First-principles data

r2SCAN molecular dynamics run on monoclinic-phase HfO2 (-111), bare, then loaded with HCl at 3.1 per square nanometre, recoil ejection of HfCl from the surface, centre-of-mass kick of 25.35 eV on HfCl along the outward normal, anchored by 5 Hf-O bonds, Hf 2.47 Å under the highest atom, 1.31 nm² cell, 0 K, one trajectory, fragment defined as the kicked atoms plus attached ligands, excluding any that came off finished: rise of the departing fragment (at 11.8 fs) = 0.56 Å, rise of the departing fragment (at 22.3 fs) = 1.03 Å, rise of the departing fragment (at 34.3 fs) = 1.53 Å, rise of the departing fragment (at 47.8 fs) = 2.04 Å, rise of the departing fragment (at 62.8 fs) = 2.53 Å, rise of the departing fragment (at 80.8 fs) = 3.04 Å